Formula  Symmetry  Method  Result
BaSr3Np2N6  C2/m  r²SCAN shifted to the HSE06 gap  static refractive index n(0) 2.57; high-frequency dielectric constant ε∞ 6.60; 589 nm refractive index 2.87; double refraction at long wavelengths 0.418; birefringence at a wavelength of 589 nm 0.425; E_onset (direct absorption, α = 1/μm) 1.62 eV
SnGa₂LiBr₅  Cmc2₁, no. 36  r²SCAN+rVV10  energy above hull (E_hull) 100 meV atom⁻¹; cohesive energy (E_coh) 2.92 eV/atom; density 4.32 g/cm³; SOC-corrected formation energy -0.856 eV/atom
silver neptunyl(V) selenite (AgNpO₂(SeO₃))  P1̄, no. 2  r2SCAN  hole effective mass along the a axis 35 m₀
Ni₃Fe₄  I4/mmm, no. 139  r2SCAN  partial DOS of Fe 3d states at EF per eV and Fe atom 0.68; partial DOS of Ni 3d states at EF per eV and Ni atom 0.99
ZrFe5B2  Immm  r2SCAN  imaginary part of the interband dielectric function at 0.5 eV 76; imaginary part of the interband dielectric function at 0.75 eV 51; imaginary part of the interband dielectric function at 1 eV 43; imaginary part of the interband dielectric function at 1.25 eV 37; imaginary part of the interband dielectric function at 1.5 eV 31; imaginary part of the interband dielectric function at 2 eV 25
barium monoferrite (Fe₂BaS₄)  -  r2SCAN  band-gap shift per unit pressure -16.9 meV/GPa; calculated dE_g/d ln V 0.52 eV; calculated derivative of the smallest direct gap with respect to ln V 1.44 eV; normalized volume derivative of the magnetic moment, (V/M)(dM/dV) 0.38; modulus of hydrostatic compression 30.6 GPa
Zn₄AuZr₅  P4/mmm, no. 123  r2SCAN  zirconium 4d occupation number per atom 3.4; DOS-weighted average of E − EF over occupied Zr 4d states -1.85 eV; gold 5d occupation number per atom 9.5; DOS-weighted average of E − EF over occupied Au 5d states -5.19 eV; zinc 3d occupation number per atom 9.9; DOS-weighted average of E − EF over occupied Zn 3d states -7.38 eV
VCeF₆  C2/m, no. 12  r²SCAN+U  Ce local moment 0.94 μ_B; V local moment 1.54 μ_B